Computed values

formula, space group, functional, result
tetragonal MnLa2RaS5, "I4/mcm, No. 140", r2SCAN+rVV10, largest spin magnetic moment in an atom-centered sphere 3.99 μ_B
monoclinic PdCu2F8, "C2/m, No. 12", r2SCAN+U+rVV10, largest spin magnetic moment in an atom-centered sphere 0.77 μ_B
rhombohedral CrAl3Mg2S8, "R-3m, No. 166", r2SCAN, largest spin magnetic moment in an atom-centered sphere 2.77 μ_B
Zn4MnO5, Cm, r2SCAN+U, largest spin magnetic moment in an atom-centered sphere 4.00 μ_B
monoclinic Cr3InS5, "C2/m, No. 12", r2SCAN, largest spin magnetic moment in an atom-centered sphere 2.76 μ_B
cubic C3H3MnNaO6, "P213, No. 198", r2SCAN+U+rVV10, largest spin magnetic moment in an atom-centered sphere 4.30 μ_B; average spin splitting within 1 eV below the valence band maximum 0.002 eV; mean spin-splitting energy over the first 1 eV of the unoccupied bands 0.012 eV; relative energy of the lowest-lying non-altermagnetic spin structure (lowest altermagnet taken as zero) 0.0 meV per magnetic atom
monoclinic Fe2NiSe4, "C2/m, No. 12", r2SCAN, largest spin magnetic moment in an atom-centered sphere 3.35 μ_B
rhombohedral Cr3Cu3Te8, "R-3m, No. 166", r2SCAN, largest spin magnetic moment in an atom-centered sphere 3.06 μ_B
orthorhombic AlHgLi2F8, "Cmmm, No. 65", r2SCAN, largest spin magnetic moment in an atom-centered sphere 0.27 μ_B
tetragonal V2MnRb2O7, "P42/mnm, No. 136", r2SCAN+U, largest spin magnetic moment in an atom-centered sphere 4.03 μ_B; relative energy of the lowest-lying non-altermagnetic spin structure (lowest altermagnet taken as zero) -0.1 meV per magnetic atom
monoclinic MnSc2Ge2, "C2/m, No. 12", r2SCAN, largest spin magnetic moment in an atom-centered sphere 3.37 μ_B
triclinic Mn2O5P, "P-1, No. 2", r2SCAN+U, largest spin magnetic moment in an atom-centered sphere 4.19 μ_B
Ti3VIn2, Cmmm, r2SCAN, largest spin magnetic moment in an atom-centered sphere 1.92 μ_B
La2MnPd3P4, P-4m2, r2SCAN, largest spin magnetic moment in an atom-centered sphere 3.75 μ_B
monoclinic FeC2O4·2H2O, "C2/c, No. 15", r2SCAN+U+rVV10, largest spin magnetic moment in an atom-centered sphere 3.50 μ_B
YMgCo, C2/m, r2SCAN, largest spin magnetic moment in an atom-centered sphere 1.47 μ_B
Ni12Ga3As, P4/mmm, r2SCAN, largest spin magnetic moment in an atom-centered sphere 0.38 μ_B
monoclinic UCa2Li3Se6, "C2/m, No. 12", r2SCAN, largest spin magnetic moment in an atom-centered sphere 1.35 μ_B
tetragonal Pd14CrZr, "P4/mmm, No. 123", r2SCAN, largest spin magnetic moment in an atom-centered sphere 3.34 μ_B
orthorhombic Ru5Fe, "Amm2, No. 38", r2SCAN, largest spin magnetic moment in an atom-centered sphere 2.80 μ_B
orthorhombic Gd3O4Br, "Cmcm, No. 63", r2SCAN, largest spin magnetic moment in an atom-centered sphere 6.84 μ_B; relative energy of the lowest-lying non-altermagnetic spin structure (lowest altermagnet taken as zero) -2.4 meV per magnetic atom
monoclinic NpSc2Rb3S6, "C2/m, No. 12", r2SCAN+rVV10, largest spin magnetic moment in an atom-centered sphere 3.60 μ_B
YMnFeB2, I-4m2, r2SCAN, largest spin magnetic moment in an atom-centered sphere 2.01 μ_B
monoclinic VS3O9, "Cc, No. 9", r2SCAN+U, largest spin magnetic moment in an atom-centered sphere 2.02 μ_B; relative energy of the lowest-lying non-altermagnetic spin structure (lowest altermagnet taken as zero) -0.5 meV per magnetic atom